Computed values

| Compound | Space group | System | Functional | Remark | Result |
|---|---|---|---|---|---|
| Ge–Ge bond scission in the Ge model cluster Ge(GeH3)3–GeH3 by F⁻(aq) | - | 3 additional explicit water molecules, 1 M etchant, direct pathway without adduct formation | B3LYP-D4/C-PCM | this method missed its lab check; ωB97M-V's barriers for Ge and SiGe are far above those from measured etch rates | Gibbs energy rise at 25 °C (between the two points that set ωB97M-V's barrier) 176.6 kJ/mol |
| silicon (Si) | - | Ni substitutional, charge +1, spin 1/2, about C3v symmetry, nucleus: Si with 4 Si at 2.35 to 2.36 Å, 5.87 Å from the atom with the most spin, mean of 3 alike | HSE | sensitive to the k-mesh | net spin on the atom (in its Voronoi cell) 0.028 electrons; net s spin on the atom (in its PAW sphere) 0.002 electrons; net p spin on the atom (in its PAW sphere) 0.012 electrons; net d spin on the atom (in its PAW sphere) 0.001 electrons |
| bixbyite indium oxide | - | C atom occupying an O lattice site next to a Mo atom occupying an In lattice site, charge +1, C1 symmetry, local vibrational mode: the only one, mainly a stretch of Mo-C | r²SCAN | - | share of the mode's kinetic energy (on the defect's C) 0.89; share of the mode's kinetic energy (on a Mo 1.78 Å from the defect's C) 0.07; angle of the motion from a ⟨111⟩ direction (for the defect's C) 15 degrees |
| beta-Si3N4 | P63/m | C on N's site next to C on N's site, charge -1, spin 1/2, on the N site with 3 Si at a mean 1.73 Å and the N site with 3 Si at a mean 1.73 Å, about C3h symmetry, nucleus: N with 3 Si at 1.70 to 1.74 Å, 2.89 Å from the atom with the most spin, mean of 3 alike | HSE | this charge is never the stable one | net p spin on the atom (in its PAW sphere) 0.002 electrons |
| zirconia (ZrO2) | P42/nmc, tetragonal | Si atom occupying an O lattice site | r²SCAN | this charge state isn't settled | distance from the Si atom to its nearest neighbour, O (charge +6) 1.73 Å; displacement of the Si atom from the lattice site (charge +6) 2.49 Å; distance from the Si atom to its nearest neighbour, O (charge +4) 1.69 Å; displacement of the Si atom from the lattice site (charge +4) 1.82 Å; distance from the Si atom to its nearest neighbour, Zr (charge -2) 2.43 Å; displacement of the Si atom from the lattice site (charge -2) 0.56 Å |
| amorphous SiO2 surface bearing 4.1 OH groups per nm² | - | tricarbonyl(trimethylenemethane)ruthenium adsorbed on a full inhibitor layer of butanoic acid (bound by nPrCOOH + OH* → C4H7O2* + H2O; 3.4 per nm²), less one molecule per cell,, A = 1.45 nm², P = 10 Pa | transition-state theory on HSE06-D3(BJ)//r2SCAN+rVV10 | not checked against measurements; one patch of a glass that a learned potential made; the slab has a lower form; with estimated vibrations | log10 of the equilibrium fractional coverage by the intact molecule, ignoring reactions (250 °C) -8.5 |
| bare Mo(110) | - | reaction MoO2(acac)2 → C10H13MoO6* + H* (by C-H scission; MoO2(acac)2 = bis(acetylacetonato)dioxomolybdenum) at a full inhibitor layer of acetylacetone (enol) (bound by Hacac → C5H7O2* + ½ H2; 3.3 per nm²), 1.54 nm² cell, gas at 10 Pa | transition-state theory on rev-vdW-DF2//r2SCAN+rVV10 | not checked against measurements; a product has no bond to the surface, and might desorb; an unconfirmed saddle; with estimated vibrations | log10 of the net rate per site in s⁻¹, ignoring competing reactions (150 °C) -20.8; log10 of the net rate per site in s⁻¹, ignoring competing reactions (250 °C) -17.8; log10 of the net rate per site in s⁻¹, ignoring competing reactions (350 °C) -15.8 |
| a free-standing (10-10) film of 4 cation layers cut from wurtzite (P63mc) AlN | - | bare | PBEsol on r2SCAN+rVV10 geometries | not checked against measurements | surface energy (mean of both faces) 2.35 J/m2; energy relative to the bulk wurtzite (P63mc) phase 565.7 meV per cation; magnitude of the difference between its faces' vacuum levels 0.01 eV |
| amorphous phase of In-Ga-Zn-O with 5:1:3 cation stoichiometry | - | hydroxyl's H at an O vacancy holding two H (charge +2) | HSE06 on r2SCAN geometries | such values missed their lab check, which had only other elements; a learned potential made the glass; some sites include a lasting rearrangement of the glass | size of the quadrupole coupling C_Q of ²H (mean over 4 sites) 0.233 MHz; size of the quadrupole coupling C_Q of ²H (lowest of 4 sites) 0.196 MHz; size of the quadrupole coupling C_Q of ²H (highest of 4 sites) 0.278 MHz; scatter (1σ) of the size of the quadrupole coupling C_Q of ²H (over 4 sites) 0.035 MHz |
| gas-phase reaction TeHI → TeH + I | - | - | a collision-limit estimate on ωB97M(2)//PBE0-D3(BJ) | not checked against measurements; spin-orbit coupling is treated only roughly | log10 of an upper bound on the high-pressure rate constant in s⁻¹ (200 °C) -2.3; log10 of an upper bound on the high-pressure rate constant in s⁻¹ (300 °C) 0.7; log10 of an upper bound on the high-pressure rate constant in s⁻¹ (400 °C) 2.8 |
| wurtzite-type AlN doped with hafnium on 8.33% of the cation sites and carbon on 8.33% of the anion sites | - | relaxed lattice parameters and positions (zero stress), one Al44Hf4C4N44 SQS, no configurational averaging | DFT-LDA | - | static permittivity perpendicular to c (at fixed strain) 8.99; static permittivity along c (at fixed strain) 13.85 |
| β-ZrF4(100) slab | - | reaction Zr* + F* + Ga(NMe2)3(g) → Zr(NMe2)* + GaF(NMe2)2(g) at a top Zr atom (originally bonded to 6 F), 1.54 nm² surface cell | rev-vdW-DF2//r2SCAN+rVV10 | not checked against measurements | reaction energy of the ligand's uptake -0.05 eV |
| B2 ruthenium aluminide | Pm-3m, cubic | W atom occupying a Ru lattice site | r²SCAN | not checked against measurements | relaxation volume 4.5 Å³; slope of the formation energy with tensile biaxial strain in the (001) plane -66 meV/%; slope of the formation energy with tensile strain under uniaxial stress along [100] -23 meV/% |
| amorphous InGaZnO4 with 6.9 OH groups per square nanometer | - | reaction O-H* + O-Mg(C5H5)* → (O)2Mg* + CpH (later ligand exchange; following O-H* + MgCp2 → O-Mg(C5H5)* + CpH; the grafted Mg is bonded to one O and one OH of the surface), 1.16 nm² surface cell | transition-state theory on rev-vdW-DF2//r2SCAN+rVV10 | r2SCAN+rVV10 missed its lab check on barriers; may be largely strain; one patch of a glass that a learned potential made; the products lie above the transition state | log10 of the rate constant of crossing the barrier in s⁻¹ (100 °C) 7.9; log10 of the rate constant of crossing the barrier in s⁻¹ (200 °C) 8.8; log10 of the rate constant of crossing the barrier in s⁻¹ (300 °C) 9.5; log10 of the rate constant of crossing the barrier in s⁻¹ (400 °C) 9.9 |
| LiTaO3 | R3c | LiNbO3-type structure, in compression along [0001], other stresses relaxed | r²SCAN | - | true compressive stress (at 0.8% compressive strain) 1.90 GPa; true compressive stress (at 2% compressive strain) 4.75 GPa; true compressive stress (at 4% compressive strain) 9.56 GPa; true compressive stress (at 6% compressive strain) 14.2 GPa; true compressive stress (at 8% compressive strain) 18.9 GPa; true compressive stress (at 10% compressive strain) 23.6 GPa |
| AlCl3* on Rh(211) | - | - | RPBE//rev-vdW-DF2 | the same calculation in rev-vdW-DF2 missed its lab check; some starts fell apart, so it may be short-lived | adsorption energy (negative if bound) -1.64 eV; formation energy (against Al(s), HCl(g) and H2(g)) -4.53 eV |
| the reactant complex of the gas-phase protolysis SiHCl3 + HN(CH3)2 → SiHCl2N(CH3)2 + HCl | - | singlet | PW6B95-D3(BJ)//ωB97X-D3(BJ) | not checked against measurements | enthalpy at 298 K relative to the separated reactants -27.8 kJ/mol |
| amorphous phase of In-Ga-Zn-O with 2:1:3 cation stoichiometry | - | Ga atom (bonded to 4 O; 3.66 Å from the defect) at an O vacancy holding two H (charge +2; as one H on metal and a hydroxyl; the missing O was bonded to 1 In and 3 Zn; nearest metals Zn at 1.7 Å, Zn at 2.2 Å, Zn at 2.2 Å, In at 2.5 Å and Zn at 3.0 Å) | HSE06 on r2SCAN geometries | such values missed their lab check; a learned potential made the glass; the sign means little, as η is near 1 | quadrupole coupling C_Q of ⁷¹Ga -8.4 MHz |
| B at the coincidence interface of Mo(110) with TiN(001) | - | most stable interstitial site, one solute atom per 0.84 nm², matched at 12:10 surface cells, rotated by 26.2°, TiN strained by -1.9% and -4.1% | r²SCAN | not checked against measurements; an idealized interface, with no sites tried inside the TiN | segregation energy from an interstitial site in bulk Mo (negative if bound) -4.03 eV |
| C atom occupying a grain-boundary interstice in hcp Ru, asymmetric 86° boundary, (8 -9 1 5)/(4 -3 -1 -15) | - | rank 71 among 84 sites, lowest MLIP energy first, solute density 0.97 nm⁻² | LAK + Landauer transport | the same calculation in r2SCAN missed its lab check on pure metals' clean boundaries | specific resistance added to the clean boundary's 0.036 fΩ m²; specific resistance 0.858 fΩ m²; mean electron reflection probability (incident from the (8 -9 1 5) grain) 55.6 %; mean electron reflection probability (incident from the (4 -3 -1 -15) grain) 61.4 %; Landauer conductance per area 0.6821 ×10¹⁵ S/m² |
| SiCl3N(C(CH3)(NCH(CH3)2))(CH(CH3)2) adsorbate on the Co/Si-terminated CoSi2(110) slab | - | - | rev-vdW-DF2 | a lower, chelated state may have been missed | zero-point energy change on adsorption -0.03 eV; net Bader charge on the adsorbate -0.07 e; work function change on adsorption (one adsorbate per 1.62 nm²) -0.37 eV; highest harmonic wavenumber of the adsorbate 3061 cm-1 |
| pair of neutral Mg and Ga atoms in vacuum | - | lowest electronic state found, classical scattering, repulsive part of the potential, vs. center-of-mass energy | scalar-relativistic LDA | not checked against measurements | momentum-transfer cross section (at 100 eV) 2.92 Å²; momentum-transfer cross section (at 300 eV) 1.73 Å²; momentum-transfer cross section (at 1000 eV) 0.838 Å²; momentum-transfer cross section (at 3000 eV) 0.384 Å² |
| pair of neutral Y and Cs atoms in vacuum | - | lowest state found, impact parameter b = 0, vs. Ecm | scalar-relativistic r2SCAN | not checked against measurements | distance of closest approach (at 1 eV) 2.543 Å; distance of closest approach (at 3 eV) 2.290 Å; distance of closest approach (at 10 eV) 1.962 Å; distance of closest approach (at 30 eV) 1.638 Å; distance of closest approach (at 100 eV) 1.286 Å; distance of closest approach (at 300 eV) 0.979 Å |
| cobalt monosilicide (CoSi) | P213, cubic | unsupported 0.66-nm-thick nanosheet with (100) faces, made, 12 atomic layers thick, both Co/Si surface layers 0.87 Å above the subsurface Co/Si layer as cut | r²SCAN | magnetic here, unlike the bulk, perhaps spuriously | relaxed interlayer spacing (layers 1 and 2 from the top, negative as they have swapped) -0.025 Å; relaxed interlayer spacing (layers 2 and 3 from the top) 0.610 Å; relaxed interlayer spacing (layers 3 and 4 from the top) 0.255 Å |